When one He atom in non-crystalline LaAlO3 is calculated with PBE0-D3(BJ) on r²SCAN+rVV10 geometries (remark: not checked against measurements; a learned potential made the glass; in some cells the top is approximate, as no saddle converged, or a lower site may be missing), the median Ea for diffusion (highest transition state on the easiest route through the glass vs. the most stable site, n = 5 cells) is 0.98 eV.